crystal & symmetry & functional & result \\
\hline
Mg3Ni5O8 & R-3m & r²SCAN+U & average atomic basin volume of magnesium from Bader analysis 4.4 Å^3; average atomic basin volume of nickel from Bader analysis 8.5 Å^3; average atomic basin volume of oxygen from Bader analysis 11.5 Å^3 \\
tetragonal Zn$_6$AuTi & P4/mmm, No. 123 & r2SCAN & shear modulus μ 47.3 GPa; Young's modulus 125 GPa; transverse contraction ratio 0.32; calculated density 9.01 g cm⁻³; incompressibility K 115 GPa; universal anisotropy index A^U 0.94 \\
triclinic C$_{11}$H$_6$ClMnO$_4$S & P$\bar{1}$, No. 2 & r²SCAN+rVV10 & average QTAIM charge of Mn 1.08 e; average QTAIM charge of H 0.07 e; average QTAIM charge of C 0.35 e; average QTAIM charge of O -1.20 e; average QTAIM charge of S -0.34 e; average QTAIM charge of Cl -0.24 e \\
hexagonal GaMgY & P6$_3$/mmc, No. 194 & r2SCAN & average QTAIM charge of Y 1.39 e; average QTAIM charge of Mg 1.29 e; average QTAIM charge of Ga -2.67 e \\